We ran RPBE//rev-vdW-DF2 on O2* dissociation to 2 O* on the Rh(211) surface covered with 1.7 EtCp per nm² (1.78 nm² surface supercell) (remark: not checked against measurements; it may split as it lands) and found that its reaction energy E_rxn, non-interacting separate adsorbates is -2.63 eV. When the reaction Co(EtCp)* → Co(cyclo[C(CHCH3)CHCHCHCH])* + H* on Co/Si-terminated CoSi2(110) is calculated with optB88-vdW//rev-vdW-DF2 (remark: this method puts whole depositions too far uphill; the surface itself rearranges), the reaction energy E_rxn, non-interacting separate adsorbates is 0.07 eV. When the reaction IrO(CH2CHCHCH2)* → IrO* + CH2CHCHCH2* on Ir(100) is calculated with rev-vdW-DF2 (remark: this method puts whole depositions too far uphill), the reaction energy E_rxn, non-interacting separate adsorbates is -1.10 eV. When the reaction N-Si(SiCl3)Cl2* + NH2 → N-Si(SiCl3)Cl(NH2)* + Cl (ligand's substitution by a radical; following N-H* + Si2Cl6 → N-Si(SiCl3)Cl2* + HCl; the grafted Si is bonded to one NH of the surface; SiCl3 = trichlorosilyl) on β-Si3N4(0001) surface with 6.0 NH2/nm² and 6.0 NH/nm² (1.50 nm² surface cell) is calculated with HSE06-D3(BJ)//r2SCAN+rVV10 with a ωB97M-V cluster correction (remark: not checked against measurements), the E(separated products) − E(separated reactants) is -0.03 eV. We ran r2SCAN on r2SCAN+rVV10 geometries on the reaction La-O + H2 → La-H + H-O of one molecule with one La-O bond in glassy La2Si2O7 (for a single typical 2.53 Å bond, target La 8-fold coordinated by O, leaving O 4-fold by La at 93°, 103° and 111° to the bond) (remark: the same calculation in r2SCAN+rVV10 missed its lab check on reaction energies; a learned potential made the glass; other bonds change too; the search is unsure in glasses with a metal; counted from a lower form of the glass) and found that its reaction energy ΔE referenced to the isolated molecule and the bare glass, negative if favorable is 1.92 eV. We ran RPBE//rev-vdW-DF2 on the step Pt(C8H12)* → Pt* + C8H12* on Pt(111) (cod: 1,5-cyclooctadiene) (remark: this method puts whole depositions too far uphill) and found that its reaction energy E_rxn, non-interacting separate adsorbates is 1.89 eV. When CH3C(CH)NC* → CH3CCH* + CN* on Ni/Si-terminated NiSi(111) is calculated with r2SCAN+rVV10//rev-vdW-DF2 (remark: not checked against measurements; the surface itself rearranges), the reaction energy E_rxn, non-interacting separate adsorbates is -0.66 eV. We ran RPBE//r2SCAN+rVV10 on the etch step (*P)2(*PH)GaF → the surface without it + GaF(g) (GaF leaving; once the site has reacted with 1 HF) on bare GaP(110) (1.25 nm² cell) (remark: not checked against measurements) and found that its ΔEr for forming the separated products is 1.90 eV and its desorption energy (E_des) of the gas-phase product is 0.47 eV. When the reaction O-WCl5* + H → O-WCl4* + HCl (ligand's removal by a hydrogen atom; following O-H* + WCl6 → O-WCl5* + HCl; the grafted W is bonded to one O of the surface) on α-cristobalite SiO2(101) at a hydroxyl coverage of 4.9 nm⁻² (one OH per silanol Si) (1.63 nm² surface cell) is calculated with rev-vdW-DF2//r2SCAN+rVV10 (remark: not checked against measurements), the E(separated products) − E(separated reactants) is -1.86 eV. We ran RPBE//rev-vdW-DF2 on adsorbed CH3CH2C → adsorbed CH3CHC + adsorbed H on η2-CuAl(001) with Al/Cu termination, lattice axes labelled so that b < c < a (remark: not checked against measurements) and found that its reaction energy E_rxn, non-interacting separate adsorbates is 0.27 eV. We ran r2SCAN+rVV10//rev-vdW-DF2 on the CH2OH* → CHOH* + H* step on a θ-CuAl2(101) slab with mixed Al/Cu termination (remark: not checked against measurements) and found that its reaction energy E_rxn, non-interacting separate adsorbates is 0.48 eV. We ran optB88-vdW//rev-vdW-DF2 on the reaction Al(CH3)3* → Al(CH3)2* + CH3* on Al-terminated RuAl(100) precovered with 2.5 (EtCp) per nm² (1.61 nm² cell) (remark: this method puts whole depositions too far uphill; the layer rearranges into a higher form than its reference, and a lower one may exist; an adsorbed state may be short-lived; the search may have missed a lower arrangement of the layer) and found that its reaction energy E_rxn, non-interacting separate adsorbates is 0.60 eV.